[r²SCAN on HSE06 geometries] c-boron nitride, Mg atom occupying a B lattice site next to H at an interstitial site (Mg(B)–Hᵢ), charge -1, spin 1/2, about C3v symmetry, nucleus: N with 4 B at 1.54 to 1.57 Å, 3.17 Å from the atom with the most spin, mean of 3 alike (remark: this charge is never the stable one): quadrupole coupling eQVzz/h of ¹⁴N = -0.53 MHz, net spin on the atom (in its Voronoi cell) = 0.009 electrons
[r²SCAN on HSE06 geometries] wurtzite AlN (space group P63mc), Ca on Al's site next to Ge on Al's site, charge -1, spin 1/2, about C1 symmetry, nucleus: N with 3 Al at 1.87 to 1.89 Å and 1 Ge at 2.01 Å, 2.01 Å from the atom with the most spin (remark: this charge is never the stable one): quadrupole coupling eQVzz/h of ¹⁴N = 1.49 MHz, net spin on the atom (in its Voronoi cell) = 0.124 electrons
[r²SCAN on HSE06 geometries] gallium nitride, Sn atom occupying a Ga lattice site next to a Ga vacancy (Sn(Ga)–V(Ga)), charge 0, spin 1, about Cs symmetry, nucleus: N with 3 Ga at 1.92 to 1.93 Å, with the most spin, mean of 2 alike: quadrupole coupling eQVzz/h of ¹⁴N = 3.81 MHz, net spin on the atom (in its Voronoi cell) = 0.811 electrons
[r²SCAN on HSE06 geometries] cubic yttrium oxide, Hf atom occupying an Y lattice site next to a N atom occupying an O lattice site (Hf(Y)–N(O)), charge +1, spin 1/2, on the Y site with 6 O at a mean 2.28 Å, about C1 symmetry, nucleus: N with 1 Hf at 2.14 Å and 3 Y at 2.40 to 2.50 Å, part of the defect and with the most spin: quadrupole coupling eQVzz/h of ¹⁴N = 5.94 MHz, net spin on the atom (in its Voronoi cell) = 0.832 electrons